Computed values

Q: What does r²SCAN on HSE06 geometries give for the zirconium self-interstitial in baddeleyite (zirconium dioxide) (charge -1, spin 1/2, about C1 symmetry, nucleus: O with 4 Zr at 2.10 to 2.30 Å, 2.21 Å from the atom with the most spin) (remark: in a test radical the isotropic part was over 25% off the all-electron value)?
A: The isotropic part of the ¹⁷O hyperfine tensor is -14.9 MHz and the b(¹⁷O) in A∥ = a + 2b is -3.92 MHz.

Task: estimate the PBEsol at r²SCAN's lattice result for Zr on Hf's site next to interstitial H in monoclinic HfO2 in P21/c (charge +1, C1 symmetry).
Answer: H-O bond distance at the defect site 0.999 Å and H···O distance from the defect H atom to the nearest acceptor it points toward 1.86 Å

Task: estimate the r²SCAN+rVV10 result for the reaction O-Si(nPr)Cl2* + H2O → O-Si(nPr)Cl(OH)* + HCl (co-reactant's ligand exchange; following O-H* + Si(nPr)Cl3 → O-Si(nPr)Cl2* + HCl; the grafted Si is bonded to one O of the surface) on amorphous SiO2 with an areal OH density of 4.1 groups/nm² (surface supercell of 1.45 nm²) (remark: one patch of a glass that a learned potential made).
Answer: Si-O bond length of the newly formed bond in the product 1.62 Å

Q: What does HSE06 on r²SCAN geometries give for an O atom (bonded to 1 In and 2 Ga; 3.71 Å from the defect) at an O vacancy holding one H (charge -1; as H on metal; the missing O was bonded to 1 In, 1 Ga and 1 Zn; nearest metals In at 1.7 Å, Zn at 1.8 Å, Ga at 2.3 Å, In at 3.7 Å and In at 4.2 Å) in amorphous InGaZnO4 of low density (4.75 g/cm³) (remark: such values missed their lab check; a learned potential made the glass; metals trap two of the electrons, and in HSE06 such forms are almost never as stable as charge +1)?
A: The C_Q(¹⁷O) is 3.97 MHz.

Task: estimate the r²SCAN+rVV10 result for the SO2 adsorption complex on clean Ru(0001) (adsorbed without dissociation, 0.99/nm²) (remark: this method missed its lab check).
Answer: adsorption energy E_ads (negative = exothermic) -2.51 eV

Q: What does CCSD(T)//ωB97X-D3(BJ) give for gaseous TiO(OH)2 (name: dihydroxooxotitanium) (remark: not checked against measurements)?
A: The vertical ionization potential is 11.84 eV, the adiabatic IP is 10.38 eV, the EA (vertical) is 0.84 eV, the adiabatic EA is 1.14 eV and the anion VDE is 1.33 eV.

Q: What does optB88-vdW//rev-vdW-DF2 give for the reaction CH3CCH* + O* → CH2CCH* + OH* on Mo(110) (remark: not checked against measurements)?
A: The reaction energy E_rxn, non-interacting separate adsorbates is 1.28 eV.

Q: What does rev-vdW-DF2 give for CHOH adsorbed on Si-terminated hexagonal MoSi2(10-11)?
A: The net atoms-in-molecules (AIM) charge of the adsorbate is -1.01 e, the adsorption-induced work function change at a coverage of one adsorbate per 1.07 nm² is -0.01 eV and the maximum harmonic vibrational wavenumber of the adsorbate is 3447 cm^-1.

Q: What does PBEsol on r²SCAN geometries give for dissolved W in RuAl in Pm-3m (rich limits set by the pure elements or spontaneous vacancies, ignoring other compounds) (remark: the same calculation in r2SCAN missed its lab check; this route is in doubt)?
A: The activation energy for Ru-vacancy-mediated diffusion at equilibrium under Ru-rich conditions, referenced to the most stable site is 6.16 eV, the equilibrium activation energy Q for diffusion via Al vacancies in the Ru-rich limit, measured from its lowest-energy site is 7.11 eV, the equilibrium activation energy Q for diffusion via Ru vacancies in the Al-rich limit, measured from its lowest-energy site is 2.54 eV and the activation energy for Al-vacancy-mediated diffusion at equilibrium under Al-rich conditions, referenced to the most stable site is 8.49 eV.

Q: What does r²SCAN + Boltzmann transport with a constant mean free path give for hexagonal NbSnS2 in P63/mmc (r²SCAN geometry) (remark: not checked against measurements)?
A: The relative resistivity change in a transverse magnetic field (orbital effect, averaged over three axes, B times mean free path of 100 T nm) is 1.5 %, the relative resistivity change in a transverse magnetic field (orbital effect, averaged over three axes, B times mean free path of 1000 T nm) is 24 %, the relative resistivity change from orbital motion in a longitudinal magnetic field, averaged over three axes at Bℓ = 100 T nm is 0.53 % and the relative resistivity change from orbital motion in a longitudinal magnetic field, averaged over three axes at Bℓ = 1000 T nm is 4.1 %.

Task: estimate the HSE06-D3(BJ)//r²SCAN+rVV10 with a CCSD(T) cluster correction result for the etch step (*Si)2(*SiF)SiF + MeOH(g) → (*Si)2(*SiF)Si(OCH3) + HF(g) (MeOH replacing F) on (100) silicon with a 2×1 dimer reconstruction and every dimer atom singly F-terminated (in-plane cell area of 1.18 nm²) (remark: not checked against measurements).
Answer: reactant adsorption energy (negative if bound) -0.49 eV, energy of reaction for infinitely separated reactants and products 0.09 eV, energy of reaction from infinitely separated reactants to surface-bound products prior to desorption -0.38 eV and desorption energy of the gas-phase product 0.47 eV

Q: What does optB88-vdW//rev-vdW-DF2 give for Al(CH2CHCH2)I2* dissociation to Al(CH2CHCH2)I* + I* on the IrAl(110) surface exposing both Al and Ir (remark: the same calculation in rev-vdW-DF2 missed its lab check)?
A: The ETS − EIS, with the adsorbed reactant as initial state is 0.18 eV and the transition-state energy relative to the gas-phase reactant is -3.37 eV.

Task: estimate the scalar-relativistic MP2 result for the isolated neutral K–Nb diatomic system (lowest-energy spin-unrestricted solution found) (remark: unlike r2SCAN's).
Answer: net number of unpaired spins at a separation of 0.35 Å 2, net number of unpaired spins at a separation of 0.6 Å 0.00 and net number of unpaired spins at a separation of 0.8 Å 0.00

Task: estimate the PBEsol + Boltzmann transport with a constant mean free path result for rocksalt scandium monosulfide in Fm-3m (r²SCAN geometry) (remark: the same calculation in r2SCAN missed its lab check).
Answer: apparent carrier conc. n_Hall at 295 K (from magnitude of avg. RH) 3.54 ×10²² cm⁻³ and carrier Hall mobility normalised to a mean free path of 1 nm at 295 K 2.04 cm²/Vs

Q: What does TASK give for an O vacancy near the interface of amorphous Al2O3 on amorphous SiO2 (1.4 Å into the amorphous SiO2 from interface 2, at a site bonded to 1 Al + 1 Si) (remark: one site in one model; not converged with the cell's size; the same calculation in HSE06 missed its lab check)?
A: The effective U for charge state +1 is -0.51 eV.

Task: estimate the PBE0-D3(BJ)/SMD//B3LYP-D4 with no outer waters and a literature proton hydration energy result for the aqueous equilibrium [In(C6H5N3)(H2O)5]³⁺ + H2O ⇌ [In(C6H4N3)(H2O)6]²⁺ + H⁺ (ligand, in any protonation state: benzotriazole) (remark: the same calculation in ωB97M-V/SMD missed its lab check; the method's mean absolute error on like measurements is 4.1 log units).
Answer: acid dissociation exponent at 25 °C 5.4

Task: estimate the LDA result for wz-Ga0.75Sc0.25N with a cation-site Al concentration of 8.33% (σ = 0, monodomain, single SQS configuration, Ga32Sc12Al4N48) (remark: the same calculation in r2SCAN+rVV10 missed its lab check).
Answer: piezoelectric coefficient d33 10.3 pm/V, piezoelectric coefficient d31 -4.1 pm/V, piezoelectric coefficient d15 -3.6 pm/V and d33,f with in-plane substrate clamping, along c 6.33 pm/V

Q: What does B2GP-PLYP-D3(BJ)//ωB97X-D3(BJ) give for the reaction AuCl(PF3)(g) → AuCl(g) + PF3(g) (remark: not checked against measurements)?
A: The BDE at 0 K is 2.46 eV.

Task: estimate the r²SCAN-D4//ωB97X-D3(BJ) result for gaseous Pd(allyl)2 (name: bis(allyl)palladium) (remark: not checked against measurements; the ion is at best metastable).
Answer: adiabatic EA 0.04 eV and anion VDE 0.72 eV

Task: estimate the transition-state theory on optB88-vdW//r²SCAN+rVV10 result for the reaction O-H* + MoF6 → O-MoF5* + HF at a full inhibitor layer of bis(dimethylamino)dimethylsilane (bound by SiMe2(NMe2)2 + H* → SiC4H12N* + C2H7N; 1.8 per nm²) on a-Al2O3 slab with 7.2 surface OH per nm² (cell footprint 1.11 nm², gas pressure set to 10 Pa) (remark: not checked against measurements; from a constrained structure, not a true saddle; one patch of a glass that a learned potential made; the slab has a lower form; the top may be a constrained point on the way into the layer; with estimated vibrations).
Answer: log10 of the net rate per site in s⁻¹ at 250 °C, ignoring competing reactions 0.0, log10 of the net rate per site in s⁻¹ at 400 °C, ignoring competing reactions -0.1 and log10 of the net rate per site in s⁻¹ at 550 °C, ignoring competing reactions -0.2

Q: What does RPBE give for Co on Cu's site in Cu in Fm-3m (remark: the same calculation in PBEsol missed its lab check)?
A: The elastic dipole P, with Pij = P δij (positive for expansion of the host) is -0.7 eV.

Task: estimate the PBE0-D3(BJ)//ωB97X-D3(BJ) result for the gas-phase ion-pair formation e⁻ + Mg(OH)(OtBu) → Mg(OH)⁻ + OtBu⁺ (rearranged) + e⁻ (remark: not checked against measurements).
Answer: thermodynamic threshold energy at 0 K 8.66 eV

Q: What does r²SCAN+rVV10 give for wurtzite AlN with Zn on 8.33% of the cation sites and Zr on 8.33% of the cation sites ((0001) film at -3% biaxial strain, one quasi-random Al40Zn4Zr4N48 cell) (remark: this method missed its lab check)?
A: The optical dielectric constant normal to the c-axis is 4.67 and the ion-clamped dielectric constant parallel to c is 5.01.

Q: What does rev-vdW-DF2 give for 2L MoSe2 (3R, AbA/BcB) (at 1 GPa vertical pressure, sites listed from the bottom up, capitals for anions) (remark: not checked against measurements)?
A: The electrostatic potential step Δφ across the slab (vacuum above minus below) is -67.8 mV, the rigid-layer shear (C) mode frequency is 20.9 cm^-1, the rigid-layer compressional mode frequency is 35.3 cm^-1, the energy difference between the two topmost valence bands at K is 75 meV and the ⟨φ⟩_top − ⟨φ⟩_bottom (layer averages of the electrostatic potential at the atoms) is -64.4 mV.

Q: What does CCSD(T)//ωB97X-D3(BJ) give for the gas-phase dissociative electron attachment e⁻ + AlCl2(OSiH3) → AlCl2 + SiH3O⁻ (remark: not checked against measurements)?
A: The thermodynamic threshold energy at 0 K is 2.55 eV.

Task: estimate the PBEsol result for a single layer of Ga2S3 adopting an α-In2Se3-type lattice (at -4% biaxial strain, in a form with sixfold metals and the middle anion moved along a lattice vector, on the polar form's lattice) (remark: not checked against measurements).
Answer: ΔE relative to the polar phase 55.80 meV per 5-atom cell

Q: What does HSE06 give for the complex formed by oxygen replacing nitrogen and a nitrogen vacancy in 2H-aluminum nitride (charge +1, spin 1/2, about Cs symmetry, nucleus: N with 4 Al at 1.88 to 1.89 Å, 4.75 Å from the atom with the most spin, mean of 2 alike)?
A: The principal component of A(¹⁴N) with the smallest absolute value is 10.6 MHz, the ¹⁴N HFC principal value Aii (second largest in magnitude) is 10.7 MHz, the largest-magnitude principal value of the ¹⁴N hyperfine tensor is 15.1 MHz and the core contribution to A_iso(¹⁴N) is -1.20 MHz.

Task: estimate the r²SCAN + defect scattering theory result for a silicon-on-cobalt antisite defect in cubic cobalt monosilicide (CoSi) in P213 (remark: not checked against measurements; only the initial slope, as a whole at.% may add far less; may not be converged with the cell's size).
Answer: dρ_0/dc (c → 0) 2890 μΩ cm per at.%

Task: estimate the r²SCAN-D4//ωB97X-D3(BJ) result for the gas-phase dissociative electron attachment e⁻ + MoO2Cl2(NHMe2) → MoOCl2(NHMe2)⁻ + O (remark: not checked against measurements).
Answer: thermodynamic threshold energy at 0 K 5.12 eV

Q: What does PBE0-D3(BJ)//ωB97X-D3(BJ) give for the reaction Au(NH3)(g) + e⁻ → Au⁺(g) + NH3(g) + 2e⁻ (remark: not checked against measurements)?
A: The thermodynamic threshold energy at 0 K is 9.82 eV.

Task: estimate the HSE06 on r²SCAN geometries (VASP) result for the He interstitial at a (110) APB in cubic gallium(III) arsenide (GaAs) in F-43m (boundary laterally shifted from the ideal geometry, q = 0, referenced to the defect's lowest-energy bulk site) (remark: not checked against measurements).
Answer: site energy at 1.0 Å from the fault center with 3 Ga and 1 As neighbors 0.009 eV and E_seg (3.0 Å from the fault midplane, coordinated by 4 Ga) -0.005 eV

Task: estimate the r²SCAN with HSE06 band edges result for interstitial As in zinc-blende GaP in F-43m (remark: a lower state may be missing; a charge may not be stable; the guest may have taken a host atom's site).
Answer: (+2/+1) thermodynamic transition level above the valence band edge 0.12 eV and (+2/+1) thermodynamic transition level below the conduction band edge 2.14 eV